PBE0 gives CdCs2Ge3S8 (space group P2_12_12_1) a formation enthalpy of -0.81 eV per atom.
r2SCANh gives B2CeCo3 (space group P6/mmm) a formation enthalpy of -0.31 eV per atom.